First-principles data

AlBPSb (P3m1), P = 9 GPa by PET-MAD-S 1.6 (machine-learned potential) => mean atomic volume 17.9 Å³ per atom